DFT results

DFT (r2SCAN) predicts that orthorhombic LaYW$_{2}$N$_{6}$ (space group Amm2) has a mean distance from La to its 7 nearest neighbours of 2.524 Å.